{"compound": "hydroxylated monoclinic HfO2(-111), with 2.3 terminal OH, 2.3 bridging OH and 2.3 H2O per nm²", "system": "one impact of a neutral 50 eV Ar atom, incident along the normal, on a line that passes 1.16 Å from H 0.2 Å above the top and 1.18 Å from O 0.3 Å below the top, slab at 0 K, at the moment of the greatest force on the projectile", "method": "PBEsol on r2SCAN geometries", "remark": "not checked against measurements; one trajectory, not a mean", "potential energy referenced to the undisturbed surface and a distant projectile [eV]": 26.48}
{"compound": "bare W(110)", "system": "one impact of a neutral 25 eV O atom, incident along the normal, on a line that passes 0.87 Å from W at the top and 0.84 Å from W 2.1 Å below the top, slab at 0 K, at the moment of the greatest force on the projectile", "method": "r2SCAN", "remark": "not checked against measurements; one trajectory, not a mean", "potential energy referenced to the undisturbed surface and a distant projectile [eV]": 10.39}
{"compound": "β-Si3N4(0001) with 6.0 NH2 and 6.0 NH per nm² after 4.0 NH2 per nm² were exchanged for F", "system": "one impact of a neutral 50 eV Ar atom, perpendicular impact, aimed 1.43 Å laterally from a F atom 0.2 Å beneath the top and 1.64 Å from a H atom 0.8 Å beneath the top, 0 K slab, at the instant of greatest force on the projectile", "method": "RPBE on r2SCAN geometries", "remark": "not checked against measurements; one trajectory, not a mean", "potential energy referenced to the undisturbed surface and a distant projectile [eV]": 21.25}
{"compound": "free h-BN monolayer in vacuum", "system": "one impact of a neutral 35 eV Ar atom, incident along the normal, aimed at a point 0.1 Å from the highest B atom, on a line that passes 0.10 Å from B at the top and 1.38 Å from N at the top, slab at 0 K, at the moment of the greatest force on the projectile", "method": "r2SCAN", "remark": "not checked against measurements; one trajectory, not a mean", "potential energy referenced to the undisturbed surface and a distant projectile [eV]": 17.39}
{"compound": "bare Mo(110)", "system": "one impact of a neutral 25 eV H atom, incident along the normal, on a line that passes 0.87 Å from Mo at the top and 0.84 Å from Mo 2.1 Å below the top, slab at 0 K, at the moment of the greatest force on the projectile", "method": "r2SCAN+rVV10 on r2SCAN geometries", "remark": "not checked against measurements; one trajectory, not a mean; leaves out the loss to the electrons, which may be larger", "potential energy referenced to the undisturbed surface and a distant projectile [eV]": 22.10}
{"compound": "uncovered amorphous Al2O3 surface", "system": "one impact of a neutral 25 eV Ar atom, perpendicular impact, aimed 0.83 Å laterally from an O atom 1.5 Å beneath the top and 1.21 Å from an Al atom 1.9 Å beneath the top, 0 K slab, at the instant of greatest force on the projectile", "method": "r2SCAN+rVV10 on r2SCAN geometries", "remark": "not checked against measurements; one trajectory, not a mean; a learned potential made the glass", "potential energy referenced to the undisturbed surface and a distant projectile [eV]": 8.48}